Calculated properties

Task: estimate the r2SCAN+rVV10 result for the reaction Ta-N + NH3 → Ta-NH2 + H-N of one molecule with one Ta-N bond in amorphous Ta3N5 (at one 2.04 Å bond picked as typical, with the attacked Ta bonded to 6 N, and the leaving N to 4 Ta at angles of 99°, 112° and 127° to the bond, in the product) (remark: a learned potential made the glass; other bonds change too; the attacked bond doesn't fully break).
Answer: Bader charge of the attacked Ta 2.51 e, Bader charge of the leaving N -1.59 e, Bader charge of the molecule's N -1.36 e and Bader charge of the transferred H 0.44 e